Calculated properties

| formula | space group | case | functional | result |
|---|---|---|---|---|
| NiS | R-3m | Cu_Ni center, 1-in-14 replacement | PW91 | electronic DOS in a window of about ±0.4 eV centered on the Fermi energy 0.644 states/eV per atom; degree of spin polarisation around EF 0.19 %; M_tot per cell 0.349 Bohr magnetons; largest local spin magnetic moment μ_spin 0.410 Bohr magnetons |
| NaPb₃ | Pm-3m | In_Pb center, 16.7% In doping | PBEsol | electronic DOS in a window of about ±0.4 eV centered on the Fermi energy 0.443 states/eV per atom |